First-principles data

With HSE06 (partly with r²SCAN force constants) + T-matrix and Boltzmann transport, we obtain for Y incorporated on the In sublattice in bixbyite diindium trioxide (Ia-3, No. 206) (indium site of C2 point symmetry, charge q = +2, scattering from mobile carriers omitted, [defect] = 1 × 10²⁶ m⁻³) (remark: the same calculation in r2SCAN missed its lab check on dopants that give free carriers; the defect's scattering is probably a little low) a κ_lat at 300 K with the defect modeled as a pure force-constant perturbation of 11.0 W/(m·K). Calculations on adsorbed Al(CH3)3 on RhAl(110) (mixed Al/Rh termination, Al precoverage 15.8 nm⁻²) (surface cell area 1.01 nm²) with rev-vdW-DF2 yield a shortest bond from adsorbate Al to surface Al of 2.75 Å, a minimum adsorbate–surface C–Al distance of 2.10 Å and a largest Al-C bond length inside the adsorbate of 2.31 Å. With r2SCAN meta-GGA, we obtain for an ordered alloy with N on 1 of 8 P sites in InP (F-43m) (neutral In8P7N cell of symmetry F-43m, in tension along [111], other stresses relaxed) (remark: past the peak, where the crystal may have given way) a transverse strain along [1-10] at 10.3% tensile strain of -1.3 %. Calculations on Co on Nb's site in NbSi2 (P6222) (rich limits set by the pure elements or spontaneous vacancies, ignoring other compounds) with r2SCAN meta-GGA (remark: not checked against measurements) yield a heat of solution of bulk cobalt at the Nb-rich limit of 2.53 eV and a heat of solution of bulk cobalt at the Si-rich limit of 0.92 eV.